First-principles data

Compound & Symmetry & Case & Theory & Remark & Adsorption energy per N atom (against ½ N2, negative if bound, without zero-point energy) [eV] \\
\hline
Nb & No. 229 & free-standing 1.17 nm thick (110) film, 5 atomic layers, with 6.4 N atoms/nm² adsorbed in an ordered layer on the top face & PBEsol on rescaled r2SCAN geometries & not checked against measurements & -1.86 \\
TiSi2 & Fddd & free-standing 0.62 nm thick (010) film, with a the shortest axis and c the longest, 9 atomic layers, both faces Si-terminated and cut 0.72 Å above the next Ti layer, with 4.9 N atoms/nm² adsorbed in an ordered layer on the top face & PBEsol on rescaled r2SCAN geometries & not checked against measurements; partly reconstructed from the ideal cut & -0.48 \\